DFT results

YSc4N5 [R-3m] / r²SCAN / bulk elastic modulus: 201 GPa
MnAs2O4 [C2] / r2SCAN+U / bulk elastic modulus: 24 GPa
Y7Th2C3N3F6 [P3m1] / r²SCAN / bulk elastic modulus: 134 GPa
HgPt4Te3 [P-3m1] / r²SCAN / bulk elastic modulus: 48 GPa
ScHf4TaSi4 [P4/mnc] / r²SCAN / bulk elastic modulus: 154 GPa
InSi23 [Pm-3n] / r²SCAN / bulk elastic modulus: 83 GPa
MnP-type CoP / r²SCAN / bulk elastic modulus: 200 GPa
BaLa2V2O7 [I4/mmm] / r²SCAN / bulk elastic modulus: 165 GPa
KYZrO4 [Pmc2_1] / r²SCAN / bulk elastic modulus: 116 GPa
Mg2Sn2As3P [C2] / r2SCAN+rVV10 / bulk elastic modulus: 57 GPa
CaYGaGeO6 [Pm] / r²SCAN / bulk elastic modulus: 196 GPa
MgTi4C3N2 [R-3m] / r²SCAN / bulk elastic modulus: 242 GPa
Hf5TiTe4 [Cmmm] / r2SCAN+D4 / bulk elastic modulus: 47 GPa
Ba3YIn2O4 [P2_1/m] / GGA-PBEsol / bulk elastic modulus: 51 GPa
RbCuGeS3 [C2/c] / r²SCAN / bulk elastic modulus: 34 GPa
Ba7Al2Bi [Cmc2_1] / r²SCAN / bulk elastic modulus: 15 GPa
Pb3BiIr4O14 [R-3m] / r²SCAN / bulk elastic modulus: 177 GPa
TaWSi3P [Amm2] / r²SCAN / bulk elastic modulus: 206 GPa
K3SbO4 [P2/c] / r²SCAN / bulk elastic modulus: 56 GPa
LaRhPdP [Cmcm] / r²SCAN / bulk elastic modulus: 130 GPa
SnP2O6F2 [P-3] / r²SCAN / bulk elastic modulus: 18 GPa
BiTaO4 [P2/c] / r²SCAN / bulk elastic modulus: 129 GPa
ZnAlSbTe [Pca2_1] / r2SCAN+rVV10 / bulk elastic modulus: 53 GPa
KNO3 [R-3c] / r2SCAN+rVV10 / bulk elastic modulus: 20 GPa
Ca8Ge11MoO32 [C2] / r²SCAN / bulk elastic modulus: 146 GPa
CaCu3Zn3N [I4/mmm] / r²SCAN / bulk elastic modulus: 108 GPa
NiTi2O5 [Cmcm] / r2SCAN+U / bulk elastic modulus: 185 GPa
YPd [Pnma] / r²SCAN / bulk elastic modulus: 89 GPa
CuRh2O4 [I4_1/amd] / r2SCAN+U / bulk elastic modulus: 172 GPa
Ac2NiPdIn [Pmc2_1] / r²SCAN / bulk elastic modulus: 62 GPa
CoTiTa3O10 [P42nm] / r²SCAN / bulk elastic modulus: 201 GPa
Ni2RhO6 [P4_2/mnm] / r²SCAN / bulk elastic modulus: 235 GPa